DFT results

Mn₃Ga₂Al [Cmmm], neutral Mn vacancy (next to 4 Al, 4 Ga and 4 Mn), 36-atom cell by r²SCAN → DOS within ~0.4 eV of E_F 0.475 states/eV per atom, electron spin polarization in an energy window around E_F -24.02 %, total spin magnetic moment of the cell 48.64 μB, highest spin moment of any atom 3.437 μB